Computed values

With r²SCAN, we obtain for tetragonal PdIr5Nb2 (space group P4/mmm) a formation energy of -0.6 eV/atom.
With r²SCAN, we obtain for monoclinic BaSb3 (space group C2/m) a formation energy of -0.7 eV/atom.
With r²SCAN, we obtain for monoclinic Fe3O5 (space group C2/c) a formation energy of -1.5 eV/atom.
Calculations on orthorhombic NiReP (space group Pnma) with r²SCAN yield a formation energy of -0.3 eV/atom.
Calculations on tetragonal CoBa4OS4 (space group P4/nmm) with r²SCAN yield a formation energy of -2.1 eV/atom.
With r²SCAN, we obtain for Ca2MnTcO6 (space group P21/c) a formation energy of -2.5 eV/atom.
With r2SCAN+rVV10, we obtain for cubic Na2O (space group Fm-3m) a formation energy of -1.4 eV/atom. As measured, it has a formation enthalpy of -99.4 kcal/mol (anti-fluorite, 298 K).
Calculations on Cu2TiBr6 (space group P-3) with r²SCAN yield a formation energy of -0.9 eV/atom.
Calculations on monoclinic V2SrO6 (space group C2/m) with r2SCAN+rVV10 yield a formation energy of -2.8 eV/atom.
With r²SCAN, we obtain for Pd2PtAg (space group R-3m) a formation energy of 0.0 eV/atom.
Calculations on MoCrB4 (space group R-3m) with r²SCAN yield a formation energy of -0.3 eV/atom.
Calculations on tetragonal KSiBO4 (space group I-4) with r²SCAN yield a formation energy of -2.7 eV/atom.
With r2SCANh, we obtain for monoclinic Sn2ThO6 (space group C2/m) a formation energy of -2.6 eV/atom.
Calculations on orthorhombic PbO (space group Cmcm) with rev-vdW-DF2 yield a formation energy of -1.2 eV/atom. In experiments on PbO (phase not stated), the formation enthalpy is -52.46 kcal/mol (291 K).
Calculations on Na2MgPb (space group P63/mmc) with r2SCAN+rVV10 yield a formation energy of -0.2 eV/atom.
Calculations on Ti3Cu2As4 (space group R-3m) with r²SCAN yield a formation energy of -0.6 eV/atom.